First-principles data

Ta4FeP (P4/mcc)
functional: PBEsol
E_form: -0.47 eV/atom

MnP-type NiSi (Pnma)
functional: PBEsol+DMFT
maximum dynamically screened moment of a d shell in the paramagnetic state: 0.027 μ_B
largest instantaneous d-electron local moment: 0.972 μ_B
quasiparticle mass enhancement 1/Z: 1.107

ScCoBC (#25), 3/3 superlattice
functional: PBEsol
V/N: 10.7 Å³/atom

Co2Al2SiGe (#129), 2/2 superlattice
functional: WC
DOS within ~0.4 eV of E_F: 0.525 states/eV per atom

Mn2FeIr2CoAl2 (#115)
functional: r2SCAN+rVV10
remark: doubtful: the cell's symmetry or starting geometry may have kept it from a lower structure
DOS within ~0.4 eV of E_F: 0.572 states/eV per atom
spin polarisation in the vicinity of the Fermi level: -1.69 %

Mg4Y6AlZn (#13), 2/2 superlattice
functional: WC
DOS within ~0.4 eV of E_F: 0.943 states/eV per atom

RuIrNi4Al2C (#123), 2/2 superlattice
functional: r2SCAN
E_form: -0.34 eV/atom

Mg2Si (Fm-3m)
functional: PET-OMat-S (machine-learned potential)
E_form: -0.15 eV/atom
experiment: formation enthalpy -63.59 kJ/mol (cubic)

orthorhombic SiS2
functional: HSE06+D3
bulk modulus: 13 GPa

La4Se3S3 (P-1), 2 + 2 superlattice
functional: r2SCAN
E_form: -2.37 eV/atom

HfZr2N (#36)
functional: r2SCAN
DOS within ~0.4 eV of E_F: 0.607 states/eV per atom

LaNiSnSi (#63)
functional: OFR2
DOS within ~0.4 eV of E_F: 0.398 states/eV per atom